r2SCAN molecular dynamics gives one impact of a neutral 50 eV Ar atom on α-cristobalite SiO2(101) with 4.9 OCH3 per nm² (incident along the normal, on a line that passes 2.00 Å from H 1.9 Å above the top and 1.51 Å from H 0.6 Å above the top, slab at 0 K, at the moment of the greatest force on the projectile) (remark: one trajectory, not a mean) a force on the bombarding species of 55.9 eV/Å, an instantaneous distance of the projectile from the nearest silicon atom of 1.47 Å and an E_kin of the projectile of 5.68 eV.
r2SCAN molecular dynamics gives one impact of a neutral 50 eV Ar atom on clean Si(100)-p(2×2) asymmetric-dimer surface after addition of 13.5 F/nm² (incident along the normal, on a line that passes 1.99 Å from F 0.9 Å above the top and 1.23 Å from F 0.2 Å below the top, slab at 0 K, at the moment of the greatest force on the projectile) (remark: one trajectory, not a mean) a force on the bombarding species of 23.9 eV/Å, an instantaneous distance of the projectile from the nearest fluorine atom of 1.62 Å, a projectile depth below the topmost host atom (negative if above) of -0.44 Å and an E_kin of the projectile of 37.03 eV.